Calculated properties

Q: What does CCSD(T) with measured sublimation enthalpies and rev-vdW-DF2's formation energy of the solid give for the reaction Ru(acac)2(CO)2(g) + AlH(CH3)2(g) → RuAl(s) + 2 CHCCCH(g) + 6 CO(g) + 17/2 H2(g) (acac: acetylacetonate)?
A: The enthalpy of reaction at 298 K is 12.64 eV.